Computed values

Formula, Symmetry, Case, Functional, Result
GeSi7Ti3W, P2, "neutral Si vacancy defect (site 5 of 7), 36-atom simulation cell", PBEsol, density of electronic states g(E) within roughly 0.4 eV on either side of the Fermi level 0.376 states/eV per atom
CsRb2MgBr5, Immm, "(100) surface, 7.9 Å film", PBEsol, E_surf 0.20 J/m²